Relaxed structures from a DFT study of Mo on Al's site near the interface of amorphous Al2O3 on monolayer MoS2

They can include metastable forms and reference structures, such as a clean host or a free molecule. Learned potentials proposed many of the starting structures, and made any amorphous part.

A periodic cell (Al59H8Mo17O94S32, charge -1), relaxed in r2SCAN+rVV10:
210
Lattice="12.6898 0 0 0 10.9897 0 0 0 19.6064" pbc="T T T"
S 1.235 1.155 1.647
S 4.395 1.159 1.614
S 7.555 1.164 1.608
S 10.737 1.176 1.596
S 5.975 3.92 1.609
S 9.146 3.922 1.586
S 12.334 3.949 1.591
S 2.836 3.952 1.623
S 1.239 6.69 1.641
S 7.542 6.669 1.619
S 10.738 6.681 1.592
S 5.967 9.405 1.632
S 9.138 9.413 1.601
S 12.337 9.396 1.647
S 4.394 6.676 1.704
S 2.82 9.394 1.653
Mo 10.743 3.018 3.146
Mo 9.155 5.754 3.14
Mo 2.82 0.247 3.184
Mo 5.979 0.245 3.181
Mo 9.154 0.257 3.156
Mo 12.309 0.26 3.167
Mo 1.236 3.027 3.151
Mo 4.407 2.996 3.173
Mo 7.565 3.005 3.155
Mo 5.981 5.719 3.201
Mo 2.796 5.765 3.218
Mo 12.326 5.773 3.162
Mo 1.223 8.495 3.212
Mo 4.422 8.513 3.231
Mo 7.559 8.51 3.173
Mo 10.723 8.506 3.164
S 1.202 1.196 4.694
S 4.396 1.166 4.732
S 7.575 1.177 4.717
S 10.732 1.196 4.71
S 2.815 3.916 4.718
S 5.986 3.888 4.741
S 9.158 3.927 4.702
S 12.34 3.934 4.688
S 7.576 6.66 4.704
S 10.719 6.674 4.703
S 9.146 9.424 4.722
S 12.301 9.427 4.736
S 1.198 6.67 4.771
S 2.814 9.422 4.761
S 6.003 9.426 4.773
S 4.415 6.662 5.034
H 1.829 10.934 6.533
H 8.277 6.913 6.688
H 8.594 1.47 6.892
H 2.914 2.5 7.239
O 11.105 3.615 7.27
Mo 4.238 6.661 7.254
O 1.96 2.788 7.363
O 1.998 0.091 7.473
O 9.104 1.62 7.697
O 4.536 2.273 7.723
O 11.364 6.608 7.733
O 8.447 6.95 7.653
O 10.462 9.241 7.687
O 12.092 0.782 7.79
O 3.576 4.891 7.757
O 6.117 5.114 7.763
O 3.004 7.944 7.784
Al 10.839 2.079 7.949
O 0.63 8.921 7.91
O 0.82 5.514 8.047
Al 1.034 1.503 8.243
Al 11.772 4.89 8.183
Al 10.025 7.673 8.208
Al 11.891 10.005 8.225
Al 4.995 3.86 8.303
Al 0.293 7.219 8.283
O 5.739 7.641 8.255
Al 2.007 4.288 8.384
Al 2.412 9.547 8.375
O 4.345 10.175 8.446
Al 6.979 6.391 8.541
Al 4.992 0.862 8.645
O 6.657 1.284 9.09
O 0.269 2.979 9.209
Al 5.293 8.948 9.342
Al 8.402 1.578 9.382
O 1.965 1.234 9.714
O 10.437 2.087 9.705
O 11.314 4.876 9.894
O 9.878 7.363 9.909
O 2.567 3.931 10.01
O 12.649 7.432 10.005
O 11.889 10.119 10.017
O 9.11 0.134 10.147
O 5.168 3.764 10.086
O 2.019 9.739 10.159
O 7.357 6.363 10.255
O 6.662 9.527 10.267
O 4.587 0.956 10.404
O 3.401 6.39 10.51
Al 1.496 2.698 10.602
O 7.818 2.753 10.606
Al 11.574 3.202 10.65
Al 10.852 0.405 10.758
Al 5.967 2.215 10.768
Al 11.275 6.464 10.756
Al 2.954 0.334 10.874
O 4.462 8.757 10.884
Al 0.378 8.969 10.886
Al 3.79 4.787 11.033
Al 8.004 10.242 11.134
Al 8.71 7.294 11.319
O 12.211 1.404 11.355
Al 3.182 7.733 11.559
Al 6.59 5.769 11.725
O 0.355 3.501 11.774
Al 5.459 10.033 11.792
O 8.957 8.969 11.859
O 6.829 0.286 12.045
O 10.356 3.586 12.034
O 2.338 1.859 12.088
Al 8.612 3.288 12.054
O 9.965 6.294 12.073
O 1.522 8.142 12.13
O 5.08 5.159 12.294
O 12.317 5.886 12.25
O 11.813 8.599 12.305
O 3.746 10.593 12.36
O 10.341 10.986 12.484
O 5.653 2.476 12.553
O 7.47 4.486 12.636
O 2.645 4.561 12.595
O 7.496 6.949 12.692
Al 0.461 1.792 12.831
Al 0.783 4.642 13.071
Al 10.709 5.035 13.068
Al 0.219 7.358 13.12
Al 10.339 9.293 13.069
O 8.554 1.97 13.188
O 5.996 9.128 13.226
O 3.757 7.33 13.296
O 1.132 0.222 13.638
Al 6.823 1.408 13.588
Al 2.95 2.9 13.569
Al 10.067 1.237 13.677
Al 5.835 3.993 13.655
Al 2.888 0.019 13.79
Al 3.16 5.783 13.966
O 11.754 1.726 14.066
O 1.225 3.044 14.104
Al 7.873 5.88 14.059
O 1.324 6.074 14.116
Al 4.661 8.544 14.185
O 11.946 4.519 14.293
O 9.387 4.919 14.282
O 4.088 4.055 14.457
O 9.208 8.815 14.476
O 3.46 1.472 14.613
O 11.842 7.329 14.648
O 6.68 0.084 14.797
O 6.604 2.783 14.788
O 6.318 5.423 14.772
Al 7.231 9.308 14.768
O 11.444 9.933 14.841
O 3.417 9.697 14.875
Al 0.018 0.139 15.006
O 9.522 0.615 15.189
Al 12.353 3.001 15.367
O 5.766 8.421 15.528
Al 12.49 5.82 15.652
O 8.225 6.73 15.676
Al 9.88 7.317 15.738
O 3.397 6.049 15.781
Al 9.658 4.516 16.017
Al 12.297 8.56 15.96
O 0.921 9.789 16.042
Al 9.774 9.986 16.013
O 0.279 1.449 16.212
O 10.559 2.992 16.218
Al 4.157 4.506 16.223
Al 3.813 1.608 16.367
O 10.752 5.85 16.373
O 7.991 9.803 16.427
O 0.427 4.29 16.463
Al 2.63 9.709 16.457
Al 6.803 0.199 16.634
Al 6.762 2.93 16.556
Al 6.845 5.687 16.562
O 0.712 7.178 16.603
Al 9.596 1.573 16.662
O 10.658 8.54 16.742
O 3.091 3.184 16.788
O 8.082 4.302 16.755
O 5.468 1.495 16.853
O 5.651 4.269 17.014
O 7.901 1.619 17.116
Al 2.389 6.793 17.086
O 2.745 0.373 17.173
Al 5.319 8.255 17.214
O 3.384 8.325 17.285
O 10.311 0.171 17.458
Al 1.717 3.997 17.606
Al 1.093 0.958 17.673
O 6.09 6.824 17.665
O 5.689 9.975 17.698
H 11.108 0.019 18.008
O 2.383 5.462 18.177
H 5.183 10.425 18.383
O 1.234 2.54 18.542
O 0.073 10.867 18.521
H 0.191 10.398 19.351
H 0.998 2.555 19.481

A periodic cell (Al59H8Mo17O94S32, charge +2, net moment 1 μB), relaxed in r2SCAN+rVV10:
210
Lattice="12.6898 0 0 0 10.9897 0 0 0 19.6064" pbc="T T T"
S 3.545 1.64 1.47
S 6.713 1.639 1.467
S 9.879 1.641 1.482
S 0.334 1.653 1.545
S 1.944 4.397 1.487
S 5.127 4.387 1.465
S 8.296 4.389 1.469
S 11.47 4.391 1.47
S 0.366 7.14 1.46
S 3.55 7.131 1.469
S 6.712 7.136 1.475
S 9.873 7.145 1.472
S 1.972 9.874 1.494
S 5.131 9.876 1.478
S 8.293 9.88 1.477
S 11.438 9.885 1.491
Mo 1.958 0.734 3.033
Mo 5.129 0.723 3.028
Mo 8.29 0.723 3.033
Mo 3.541 3.474 3.029
Mo 6.711 3.47 3.027
Mo 9.884 3.482 3.033
Mo 1.955 6.23 3.028
Mo 5.13 6.212 3.03
Mo 8.294 6.218 3.029
Mo 11.469 6.227 3.017
Mo 0.349 8.964 3.023
Mo 3.557 8.953 3.036
Mo 6.715 8.965 3.04
Mo 9.873 8.97 3.046
Mo 11.453 0.719 3.055
Mo 0.358 3.494 3.061
S 1.945 9.868 4.548
S 0.363 1.646 4.605
S 3.55 1.637 4.573
S 6.708 1.641 4.589
S 9.868 1.651 4.593
S 1.96 4.407 4.593
S 5.127 4.38 4.587
S 8.293 4.387 4.591
S 11.459 4.421 4.58
S 0.363 7.138 4.583
S 3.547 7.123 4.595
S 6.712 7.13 4.594
S 9.883 7.133 4.585
S 5.129 9.885 4.596
S 8.291 9.887 4.604
S 11.467 9.876 4.602
H 2.084 10.51 6.525
H 8.539 6.72 6.728
H 9.199 1.746 7.04
H 3.158 2.311 7.058
O 2.214 2.548 7.228
O 11.383 3.477 7.323
O 2.353 10.803 7.416
O 4.8 1.937 7.748
O 11.584 6.541 7.714
O 8.66 6.728 7.691
O 10.669 9.116 7.69
O 12.427 0.583 7.829
O 9.561 1.593 7.92
O 3.735 4.527 7.854
O 0.908 8.77 7.957
Al 1.422 1.214 8.142
Al 11.941 4.849 8.134
O 1.036 5.349 8.083
O 3.246 7.664 8.131
Al 11.367 2.007 8.203
O 6.143 4.937 8.153
Al 10.229 7.567 8.244
Al 12.12 9.835 8.235
Al 0.534 7.075 8.32
O 5.961 7.414 8.344
Al 5.172 3.459 8.446
Al 2.019 3.914 8.437
Mo 4.336 6.219 8.373
Al 2.705 9.362 8.481
O 4.632 9.94 8.463
Al 5.252 0.598 8.747
Al 7.243 6.2 8.663
O 0.595 2.742 9.067
O 6.902 1.072 9.194
Al 8.63 1.411 9.435
Al 5.658 8.809 9.365
O 2.368 1.01 9.633
O 11.525 4.85 9.874
O 10.993 1.957 9.975
O 0.205 7.28 10.043
O 10.07 7.281 9.954
O 12.114 9.919 10.021
O 2.67 3.679 10.073
O 4.008 5.938 10.11
O 9.469 0.064 10.203
O 5.285 3.275 10.212
O 7.019 9.394 10.285
O 2.357 9.486 10.296
O 7.586 6.243 10.368
O 4.924 0.471 10.599
Al 1.584 2.321 10.618
O 8.095 2.605 10.659
Al 11.296 0.305 10.847
Al 11.695 3.363 10.793
Al 11.474 6.431 10.84
Al 6.305 1.874 10.947
O 4.811 8.52 10.863
Al 3.163 0.185 10.969
Al 0.508 8.811 10.959
Al 4.025 4.354 11.081
Al 8.353 10.16 11.164
O 0.27 0.908 11.387
Al 8.919 7.215 11.413
Al 5.781 9.933 11.719
O 0.5 3.262 11.791
Al 6.781 5.7 11.848
Al 3.318 8.391 11.799
O 7.125 0.243 12.01
O 9.203 8.884 11.969
O 2.675 1.654 12.118
Al 8.809 3.188 12.138
O 10.536 3.555 12.127
O 10.168 6.196 12.136
O 1.645 8.096 12.234
O 5.247 5.037 12.297
O 12.521 5.7 12.272
O 11.946 8.338 12.302
O 3.736 10.138 12.4
O 2.882 4.38 12.544
O 10.692 10.884 12.529
O 5.901 2.315 12.667
O 7.659 4.381 12.699
O 7.701 6.875 12.796
Al 0.777 1.567 12.941
Al 1.027 4.455 13.085
Al 10.924 4.979 13.181
Al 0.444 7.156 13.18
O 3.974 7.344 13.194
O 6.207 9.117 13.235
Al 10.607 9.176 13.167
O 8.818 1.854 13.261
Al 3.239 2.749 13.624
Al 10.324 1.103 13.741
Al 7.099 1.3 13.706
O 1.419 0.077 13.822
Al 6.059 3.86 13.773
Al 3.477 5.703 13.833
Al 3.143 10.831 13.895
O 1.623 5.921 14.035
O 12.006 1.605 14.083
O 1.497 2.887 14.105
Al 8.095 5.793 14.156
Al 4.948 8.405 14.221
O 12.194 4.385 14.351
O 9.603 4.829 14.37
O 4.303 3.95 14.491
O 3.816 1.295 14.594
O 9.452 8.678 14.564
O 12.104 7.138 14.7
O 6.54 5.315 14.816
Al 7.525 9.191 14.839
O 11.722 9.738 14.836
O 6.87 2.667 14.878
O 6.986 10.948 14.865
O 3.692 9.535 14.96
Al 0.256 10.951 15.119
O 9.811 0.456 15.25
Al 12.551 2.853 15.415
O 6.072 8.285 15.545
O 3.771 6.088 15.605
Al 12.678 5.646 15.744
O 8.429 6.605 15.785
Al 10.07 7.181 15.874
Al 12.556 8.374 15.998
Al 9.847 4.384 16.106
Al 10.029 9.844 16.106
O 10.773 2.864 16.248
O 1.151 9.625 16.172
O 0.483 1.312 16.269
Al 4.264 4.478 16.348
Al 4.112 1.449 16.367
O 0.634 4.13 16.529
O 10.962 5.711 16.464
Al 2.886 9.569 16.525
O 8.262 9.671 16.519
Al 7.021 5.539 16.629
O 0.987 6.98 16.631
Al 7.076 0.066 16.72
Al 9.845 1.434 16.724
Al 6.973 2.802 16.651
O 3.297 2.96 16.701
O 8.276 4.177 16.85
O 10.935 8.401 16.805
O 5.739 1.349 16.925
Al 2.72 6.684 16.926
O 5.817 4.138 17.027
O 3.013 0.235 17.179
O 8.16 1.493 17.184
Al 5.58 8.127 17.234
O 3.646 8.192 17.331
O 10.594 0.038 17.512
Al 1.992 3.782 17.557
Al 1.38 0.825 17.687
O 6.283 6.681 17.728
O 5.949 9.833 17.737
O 2.974 5.192 17.8
H 11.368 10.885 18.094
H 5.429 10.266 18.424
O 1.557 2.39 18.576
O 0.35 10.828 18.644
H 0.616 10.058 19.149
H 0.992 2.409 19.372

A periodic cell (Al59H8Mo17O94S32, charge +1, net moment 2 μB), relaxed in r2SCAN+rVV10:
210
Lattice="12.6898 0 0 0 10.9897 0 0 0 19.6064" pbc="T T T"
S 3.539 1.647 1.484
S 6.704 1.647 1.482
S 9.872 1.648 1.493
S 1.937 4.399 1.5
S 5.118 4.395 1.482
S 8.288 4.396 1.482
S 11.465 4.396 1.481
S 0.362 7.145 1.468
S 3.544 7.138 1.484
S 6.703 7.143 1.49
S 9.866 7.152 1.482
S 1.968 9.881 1.501
S 5.124 9.884 1.492
S 8.286 9.888 1.489
S 11.434 9.891 1.498
S 0.329 1.66 1.557
Mo 1.951 0.737 3.045
Mo 5.121 0.731 3.044
Mo 8.283 0.73 3.045
Mo 3.533 3.479 3.045
Mo 6.703 3.478 3.042
Mo 9.877 3.49 3.044
Mo 1.949 6.234 3.039
Mo 5.122 6.219 3.047
Mo 8.288 6.225 3.041
Mo 11.463 6.234 3.026
Mo 0.345 8.971 3.03
Mo 11.447 0.724 3.064
Mo 0.352 3.5 3.074
Mo 3.548 8.961 3.05
Mo 6.709 8.973 3.053
Mo 9.868 8.978 3.056
S 0.356 1.65 4.616
S 3.538 1.643 4.591
S 6.702 1.648 4.604
S 9.864 1.658 4.602
S 1.952 4.413 4.608
S 5.119 4.387 4.604
S 8.288 4.395 4.604
S 11.452 4.429 4.592
S 0.358 7.146 4.591
S 3.537 7.132 4.611
S 6.707 7.138 4.608
S 9.88 7.142 4.595
S 1.936 9.872 4.562
S 5.122 9.893 4.61
S 8.287 9.894 4.615
S 11.463 9.881 4.611
H 1.967 10.581 6.559
H 8.492 6.819 6.747
H 9.1 1.708 7.024
H 3.116 2.335 7.124
O 2.166 2.588 7.265
O 11.367 3.523 7.338
O 2.301 10.871 7.424
O 4.753 1.997 7.711
O 11.644 6.613 7.7
O 8.636 6.787 7.705
O 10.568 9.175 7.679
O 12.372 0.637 7.836
O 9.492 1.605 7.896
O 3.706 4.591 7.894
O 0.794 8.876 7.873
O 1.036 5.351 8.049
Al 11.956 4.919 8.113
Al 1.369 1.261 8.2
Al 11.276 2.032 8.174
O 6.165 4.936 8.196
Al 10.259 7.59 8.231
Al 12.032 9.875 8.231
Al 0.727 7.134 8.307
Al 5.139 3.517 8.434
O 5.884 7.428 8.407
O 2.801 7.575 8.352
O 4.556 9.937 8.432
Al 2.013 3.953 8.471
Mo 4.233 6.292 8.524
Al 2.565 9.392 8.48
Al 5.181 0.628 8.692
Al 7.212 6.228 8.667
O 6.856 1.073 9.117
O 0.568 2.792 9.154
Al 8.567 1.388 9.418
Al 5.616 8.872 9.375
O 2.402 1.105 9.637
O 10.941 1.956 9.943
O 11.563 4.862 9.859
O 10.115 7.276 9.94
O 0.249 7.319 10.011
O 12.063 9.913 10.015
O 2.651 3.764 10.117
O 9.412 0.069 10.222
O 5.235 3.312 10.201
O 2.205 9.654 10.239
O 6.972 9.397 10.304
O 3.79 6.144 10.446
O 7.631 6.245 10.36
O 4.897 0.534 10.51
Al 1.635 2.37 10.649
O 8.039 2.585 10.641
Al 11.77 3.33 10.715
Al 11.273 0.304 10.83
Al 11.546 6.432 10.789
Al 6.231 1.889 10.913
O 4.729 8.562 10.853
Al 0.615 8.854 10.916
Al 3.158 0.153 10.955
Al 4.018 4.41 11.111
Al 8.303 10.142 11.181
O 0.231 0.933 11.373
Al 8.973 7.207 11.394
Al 3.476 7.579 11.588
O 0.517 3.264 11.82
Al 6.862 5.645 11.831
Al 5.672 9.955 11.783
O 9.232 8.88 11.948
O 7.074 0.226 12.026
O 2.65 1.675 12.13
Al 8.848 3.146 12.083
O 10.568 3.559 12.059
O 10.268 6.252 12.135
O 1.817 7.913 12.099
O 5.336 4.969 12.277
O 12.598 5.712 12.259
O 12.119 8.436 12.338
O 3.932 10.323 12.41
O 10.707 10.87 12.524
O 2.913 4.375 12.606
O 5.874 2.306 12.662
O 7.727 4.341 12.699
O 7.768 6.831 12.784
Al 0.797 1.552 12.919
Al 1.047 4.441 13.096
Al 10.97 4.966 13.131
Al 0.538 7.168 13.138
Al 10.663 9.162 13.132
O 8.839 1.825 13.221
O 4.079 7.137 13.242
O 6.242 9.04 13.215
Al 3.257 2.714 13.636
Al 10.346 1.09 13.725
Al 7.1 1.276 13.666
Al 6.083 3.841 13.749
O 1.446 0.04 13.793
Al 3.183 10.803 13.87
Al 3.476 5.598 13.977
O 12.035 1.578 14.085
O 1.514 2.867 14.13
Al 8.138 5.751 14.143
O 1.636 5.875 14.126
Al 4.952 8.362 14.182
O 12.221 4.37 14.325
O 9.66 4.821 14.341
O 4.326 3.924 14.535
O 9.511 8.639 14.537
O 3.801 1.272 14.634
O 12.199 7.165 14.674
O 6.58 5.28 14.811
Al 7.523 9.157 14.795
O 6.992 10.92 14.835
O 6.894 2.638 14.855
O 3.676 9.462 14.925
O 11.737 9.754 14.867
Al 0.283 10.96 15.096
O 9.817 0.453 15.232
Al 12.605 2.845 15.395
O 6.067 8.258 15.526
Al 0.076 5.657 15.684
O 3.781 6.025 15.715
O 8.464 6.58 15.772
Al 10.102 7.176 15.84
Al 12.585 8.372 15.994
Al 9.912 4.38 16.072
Al 10.067 9.83 16.063
O 10.82 2.852 16.239
O 1.167 9.637 16.205
O 0.528 1.302 16.259
Al 4.132 1.423 16.386
Al 4.311 4.433 16.421
O 11.024 5.715 16.411
O 0.681 4.129 16.511
Al 2.91 9.533 16.51
O 8.289 9.641 16.469
Al 7.019 2.775 16.624
Al 7.073 5.518 16.613
Al 7.108 0.039 16.684
Al 9.875 1.428 16.701
O 1.024 6.987 16.661
O 3.338 2.939 16.77
O 8.335 4.152 16.813
O 10.959 8.386 16.796
O 5.77 1.322 16.911
Al 2.734 6.654 17.018
O 5.881 4.109 17.052
O 3.048 0.194 17.192
O 8.189 1.466 17.168
Al 5.607 8.101 17.218
O 3.674 8.175 17.353
O 10.617 0.03 17.492
Al 1.997 3.756 17.584
Al 1.399 0.773 17.675
O 6.323 6.659 17.712
O 5.992 9.806 17.722
O 2.96 5.164 17.91
H 11.387 10.893 18.078
H 5.456 10.251 18.389
O 1.544 2.345 18.572
O 0.378 10.826 18.701
H 0.541 9.915 18.947
H 0.982 2.349 19.372

A periodic cell (Al59H8Mo17O94S32, net moment 1 μB), relaxed in r2SCAN+rVV10:
210
Lattice="12.6898 0 0 0 10.9897 0 0 0 19.6064" pbc="T T T"
S 1.159 1.113 1.635
S 4.317 1.126 1.621
S 7.468 1.131 1.613
S 10.652 1.133 1.588
S 2.756 3.912 1.611
S 5.892 3.902 1.633
S 9.058 3.882 1.585
S 12.249 3.898 1.572
S 1.154 6.649 1.611
S 7.449 6.626 1.63
S 10.646 6.639 1.581
S 9.05 9.376 1.597
S 12.249 9.36 1.625
S 4.324 6.642 1.702
S 2.753 9.353 1.658
S 5.871 9.361 1.654
Mo 1.152 2.983 3.135
Mo 10.66 2.976 3.137
Mo 9.073 5.711 3.144
Mo 12.244 5.73 3.14
Mo 2.737 0.214 3.185
Mo 5.896 0.214 3.191
Mo 9.07 0.219 3.155
Mo 12.231 0.219 3.155
Mo 4.319 2.962 3.179
Mo 7.487 2.971 3.165
Mo 2.707 5.733 3.184
Mo 5.9 5.705 3.239
Mo 1.135 8.456 3.192
Mo 7.484 8.47 3.18
Mo 10.641 8.464 3.153
Mo 4.33 8.457 3.267
S 4.308 1.133 4.741
S 7.499 1.141 4.723
S 1.116 1.16 4.689
S 10.656 1.154 4.702
S 5.907 3.847 4.748
S 2.717 3.892 4.701
S 9.087 3.885 4.708
S 12.26 3.894 4.67
S 1.11 6.633 4.748
S 7.515 6.632 4.72
S 10.649 6.631 4.692
S 9.076 9.386 4.723
S 12.219 9.384 4.721
S 2.705 9.387 4.759
S 5.93 9.393 4.779
S 4.354 6.634 4.976
H 1.805 10.908 6.537
H 8.28 6.939 6.704
H 8.616 1.456 6.909
H 2.943 2.495 7.222
O 1.988 2.776 7.337
O 11.122 3.622 7.261
Mo 4.252 6.625 7.346
O 2.026 0.089 7.46
O 9.132 1.626 7.704
O 4.566 2.265 7.707
O 3.564 4.866 7.748
O 11.364 6.62 7.718
O 8.451 6.965 7.665
O 3.047 7.964 7.73
O 10.488 9.252 7.679
O 12.123 0.791 7.785
O 6.066 5.161 7.776
O 0.66 8.923 7.896
Al 10.867 2.086 7.951
O 0.829 5.526 8.028
Al 1.07 1.501 8.237
Al 11.775 4.905 8.174
Al 10.039 7.692 8.217
Al 11.919 10.012 8.227
Al 4.994 3.843 8.318
Al 0.294 7.226 8.274
O 5.745 7.648 8.29
Al 1.965 4.255 8.399
Al 2.444 9.557 8.377
O 4.377 10.179 8.441
Al 5.026 0.865 8.648
Al 6.993 6.403 8.567
O 6.689 1.291 9.088
O 0.333 3.015 9.181
Al 8.432 1.586 9.392
Al 5.331 8.976 9.361
O 2.002 1.242 9.708
O 10.48 2.103 9.704
O 11.337 4.887 9.888
O 9.899 7.378 9.915
O 2.598 3.941 10.009
O 12.664 7.441 9.994
O 11.923 10.128 10.013
O 5.192 3.752 10.087
O 9.147 0.149 10.156
O 2.049 9.746 10.151
O 7.387 6.367 10.267
O 6.704 9.539 10.277
O 4.62 0.951 10.405
O 3.482 6.402 10.461
Al 1.529 2.702 10.607
O 7.847 2.762 10.611
Al 11.6 3.221 10.659
Al 10.892 0.415 10.762
Al 6.002 2.209 10.784
Al 11.298 6.473 10.759
Al 2.983 0.342 10.879
O 4.492 8.778 10.891
Al 0.409 8.97 10.884
Al 3.825 4.792 11.03
Al 8.043 10.257 11.15
O 12.259 1.421 11.34
Al 8.741 7.316 11.337
Al 3.227 7.725 11.547
Al 6.622 5.784 11.742
O 0.386 3.518 11.766
Al 5.487 10.056 11.803
O 8.998 8.987 11.878
O 6.856 0.31 12.043
O 10.385 3.598 12.039
O 2.37 1.87 12.084
Al 8.64 3.301 12.062
O 9.994 6.305 12.075
O 1.562 8.123 12.105
O 12.346 5.897 12.246
O 5.111 5.165 12.289
O 11.858 8.615 12.306
O 3.773 10.608 12.366
O 10.384 0.015 12.486
O 5.676 2.487 12.562
O 7.498 4.498 12.647
O 2.676 4.581 12.585
O 7.526 6.965 12.705
Al 0.492 1.804 12.832
Al 0.812 4.655 13.068
Al 10.736 5.05 13.075
Al 0.256 7.365 13.117
Al 10.392 9.314 13.092
O 8.581 1.983 13.195
O 6.025 9.145 13.23
O 3.793 7.331 13.287
O 1.161 0.234 13.638
Al 6.85 1.423 13.599
Al 2.982 2.911 13.566
Al 10.096 1.252 13.68
Al 5.863 4.005 13.66
Al 2.916 0.029 13.796
Al 3.186 5.793 13.971
O 11.783 1.742 14.062
O 1.256 3.059 14.097
Al 7.899 5.893 14.073
O 1.355 6.084 14.115
Al 4.689 8.55 14.183
O 11.976 4.533 14.293
O 9.415 4.935 14.289
O 4.112 4.068 14.457
O 9.239 8.823 14.489
O 3.488 1.483 14.616
O 11.877 7.341 14.643
O 6.71 0.096 14.802
O 6.629 2.796 14.797
O 6.341 5.436 14.78
Al 7.257 9.318 14.774
O 11.475 9.939 14.821
O 3.438 9.699 14.874
Al 0.041 0.153 15.002
O 9.555 0.623 15.191
Al 12.38 3.017 15.366
O 5.792 8.426 15.528
Al 12.517 5.835 15.651
O 8.249 6.742 15.69
Al 9.901 7.334 15.746
O 3.423 6.058 15.789
Al 9.686 4.532 16.024
Al 12.326 8.57 15.953
Al 9.795 9.997 16.021
O 0.94 9.811 16.057
O 0.302 1.463 16.207
O 10.588 3.006 16.22
Al 4.191 4.517 16.223
Al 3.844 1.621 16.369
O 10.78 5.868 16.375
O 8.015 9.813 16.436
O 0.454 4.306 16.462
Al 2.654 9.718 16.456
Al 6.832 0.212 16.639
Al 6.792 2.944 16.563
Al 6.871 5.702 16.573
O 0.742 7.194 16.602
Al 9.624 1.587 16.661
O 10.692 8.557 16.743
O 3.121 3.195 16.797
O 8.111 4.316 16.765
O 5.496 1.506 16.863
O 5.679 4.282 17.025
O 7.93 1.631 17.12
Al 2.416 6.806 17.09
O 2.775 0.385 17.177
Al 5.347 8.268 17.215
O 3.41 8.339 17.293
O 10.333 0.185 17.464
Al 1.747 4.014 17.601
Al 1.124 0.974 17.662
O 6.117 6.84 17.68
O 5.717 9.989 17.705
H 11.132 0.035 18.01
O 2.399 5.48 18.192
H 5.157 10.46 18.331
O 1.267 2.556 18.549
O 0.083 10.928 18.545
H 0.245 10.349 19.291
H 0.748 2.634 19.361
